Computed values

- amorphous InGaZnO4 generated with a cooling rate of 3 K/ps, O atom (bonded to 2 In and 2 Ga; 2.98 Å from the defect) at an O vacancy (charge 0; the missing O was bonded to 1 In, 1 Ga and 2 Zn; nearest metals Zn at 1.4 Å, Zn at 1.7 Å, In at 2.3 Å, Ga at 2.7 Å and Ga at 3.1 Å): HSE06 on r2SCAN geometries (remark: such values missed their lab check; a learned potential made the glass; includes a lasting rearrangement of the glass) ¹⁷O quadrupolar coupling constant C_Q -4.35 MHz